Computed values

Al3Sc in Pm-3m, free-standing 1.73 nm diameter [100] nanowire, 56 atoms per repeat, as Al42Sc14 by r2SCAN meta-GGA -> density of states at the Fermi level 0.238 states/(eV atom)
orthorhombic Ni₅Al₃ in Cmmm, randomly placed Al atoms on Ni sites, 6.2 per 100 lattice sites, or 10% of the Ni sites by r2SCAN on PBEsol geometries -> density of states at the Fermi level 0.51 states/(eV atom)
hexagonal ruthenium metal (Ru) in P6₃/mmc, free-standing 1.07 nm thick (0001) film, 5 atomic layers, with 7.9 O atoms/nm² adsorbed in an ordered layer on the top face by r2SCAN meta-GGA -> density of states at the Fermi level (per atom of the conductor) 0.896 states/(eV atom)
hexagonal tantalum mononitride (TaN) in P-6m2, randomly placed Al atoms on Ta sites, 2.9 per 100 lattice sites, or 6% of the Ta sites by r2SCAN on PBEsol geometries -> density of states at the Fermi level 0.21 states/(eV atom)
cubic nickel monoaluminide (NiAl) in Pm-3m, free-standing 1.82 nm thick (110) film, 9 atomic layers, with 8.6 O atoms/nm² adsorbed in an ordered layer on the top face by r2SCAN meta-GGA -> density of states at the Fermi level (per atom of the conductor) 0.427 states/(eV atom)
NbSi2 in P6222, randomly placed interstitial O atoms, 12.2 per 100 lattice sites by r2SCAN on PBEsol geometries -> density of states at the Fermi level 0.30 states/(eV atom)
amorphous Zr4Al3, melt-quenched by LDA on PBEsol geometries (remark: a learned potential made the glass) -> density of states at the Fermi level 0.84 states/(eV atom), energy above the P6/mmm crystal 0.219 eV/atom
Ni2Al3 in P-3m1, randomly placed Al vacancies, 6.0 per 100 lattice sites, or 10% of the Al sites by r2SCAN on PBEsol geometries -> density of states at the Fermi level 0.35 states/(eV atom)